SnTlCd2Ti12 [P-6m2, no. 187] / DFT (PBEsol) / near-Fermi-level density of states (DOS, window half-width ≈ 0.4 eV) 1.250 states/eV per atom